With rev-vdW-DF2, we obtain for CH3CH2CH2C adsorbed on Si-terminated C49-TiSi2(021) (axes a < c < b) a net QTAIM charge on the adsorbate of -1.72 e, a ΔΦ upon adsorption (1 adsorbate per 1.36 nm²) of -0.32 eV and a harmonic ν_max of the adsorbate of 3013 cm⁻¹. Calculations on clean MgO(100) with adsorbed CF₄ (coverage 0.71 per nm², intact) with r2SCAN+rVV10 yield a net atoms-in-molecules (Bader) charge on the adsorbate of -0.05 e and an adsorption-induced vacuum level shift of -0.10 eV. Calculations on tBuNHNH2 adsorbed on bare Cu(111) (coverage 1.14 per nm², intact) with r2SCAN+rVV10 yield a net atoms-in-molecules (Bader) charge on the adsorbate of 0.09 e and a ΔΦ_ads of -1.83 eV. Calculations on an atomic O adsorbate on a bare amorphous InGaZnO₄ slab (coverage 0.86 per nm²) with r2SCAN+rVV10 (remark: one small patch, and a learned potential made the glass; a bond of the surface opens) yield a net atoms-in-molecules (Bader) charge on the adsorbate of -0.68 e, an adsorption-induced vacuum level shift of 0.04 eV and a modulus of the adsorbate's Hirshfeld-projected spin magnetic moment of 0.00 μ_B. Calculations on RuO4 adsorbed on TiN(111), with a full layer of O in the places of the next N (coverage 1.08 per nm², intact) with r2SCAN+rVV10 (remark: an idealized termination; a bond of the surface opens) yield a net atoms-in-molecules (Bader) charge on the adsorbate of -1.35 e, a ΔΦ_ads of 0.32 eV and a modulus of the adsorbate's Hirshfeld-projected spin magnetic moment of 0.74 μ_B. Calculations on Pt(CH₃)₂ adsorbed at the (011) face of PtSi with Si termination (axis convention b < a < c) with rev-vdW-DF2 (remark: a pose with a barely broken bond is lower; some starts fell apart, so it may be short-lived) yield a net QTAIM charge on the adsorbate of -0.57 e, a ΔΦ upon adsorption (1 adsorbate per 1.58 nm²) of -0.17 eV and a harmonic ν_max of the adsorbate of 3047 cm⁻¹. With rev-vdW-DF2, we obtain for the Mo(NH)Cl₂ adsorbate on the mixed molybdenum/nitrogen termination of beta-Mo₂N(001) a net QTAIM charge on the adsorbate of -1.03 e, a ΔΦ upon adsorption (1 adsorbate per 1.08 nm²) of 0.14 eV and a harmonic ν_max of the adsorbate of 3397 cm⁻¹. Calculations on TiF₄ bound to hydroxylated α-Al₂O₃(0001), areal density of bridging OH 15.3/nm² (coverage 0.73 per nm², intact) with r2SCAN+rVV10 yield a net atoms-in-molecules (Bader) charge on the adsorbate of -0.21 e and an adsorption-induced vacuum level shift of 1.13 eV. Calculations on MoF2 adsorbed on Si-terminated hexagonal MoSi2(10-11) with rev-vdW-DF2 yield a net QTAIM charge on the adsorbate of -0.57 e, a ΔΦ upon adsorption (1 adsorbate per 1.07 nm²) of 0.40 eV and a harmonic ν_max of the adsorbate of 612 cm⁻¹. Calculations on Zr(NEtMe)4 adsorbed on amorphous SiO2 with 4.1 Si-CH3 per nm² (coverage 0.69 per nm², intact) with r2SCAN+rVV10 (remark: one small patch, and a learned potential made the glass) yield a net atoms-in-molecules (Bader) charge on the adsorbate of 0.03 e and an adsorption-induced vacuum level shift of 0.09 eV. With r2SCAN+rVV10, we obtain for adsorption structure of XeF₂ on bare, non-hydroxylated m-HfO₂(1̄11) (coverage 0.76 per nm², intact) (remark: at best metastable, as a reacted form is lower in r2SCAN+rVV10) a net atoms-in-molecules (Bader) charge on the adsorbate of 0.00 e and an adsorption-induced vacuum level shift of -0.41 eV. Calculations on AlMe2Cl adsorbed on AlN(10-10), with one F on each top Al and one H on each top N (coverage 1.08 per nm², intact) with r2SCAN+rVV10 yield a net atoms-in-molecules (Bader) charge on the adsorbate of 0.08 e and an adsorption-induced vacuum level shift of 0.18 eV. With rev-vdW-DF2, we obtain for MoO₂Cl₂ on Mo(110) with 10.7 preadsorbed NH per nm² (1.12 nm² cell) (remark: the layer rearranges into a higher form than its reference, and a lower one may exist) a net QTAIM charge on the adsorbate of -2.17 e, a work-function difference between the surface with and without the adsorbate of 1.42 eV and a harmonic ν_max of the adsorbate of 546 cm⁻¹. With rev-vdW-DF2, we obtain for a CH surface species on NiSi(010) with Ni and Si in the outermost layer (axis lengths b < a < c) a net QTAIM charge on the adsorbate of -1.55 e, a ΔΦ upon adsorption (1 adsorbate per 1.16 nm²) of -0.12 eV and a harmonic ν_max of the adsorbate of 2988 cm⁻¹. With rev-vdW-DF2, we obtain for Ir(CH₂CHCH)(CO)₃ adsorbed at the (011) face of IrSi with Si termination (axis convention b < a < c) (remark: some starts fell apart, so it may be short-lived) a net QTAIM charge on the adsorbate of -1.04 e, a ΔΦ upon adsorption (1 adsorbate per 1.57 nm²) of -0.02 eV and a harmonic ν_max of the adsorbate of 3037 cm⁻¹. Calculations on ClF3 adsorbed on Si(111), with one H on each top Si atom (coverage 0.87 per nm², intact) with r2SCAN+rVV10 (remark: at best metastable, as a reacted form is lower in r2SCAN+rVV10) yield a net atoms-in-molecules (Bader) charge on the adsorbate of -0.23 e and an adsorption-induced vacuum level shift of 0.62 eV.